At the PBEsol+D3(BJ) level, Ca3PI3 (Pm-3m) shows a mh* (harmonic average over directions) of 0.368 m0. According to HSE06 hybrid DFT, KLaCr2O6 (P4/mmm) (at 2 GPa) has a net magnetization of 0.40 Bohr magnetons per atom.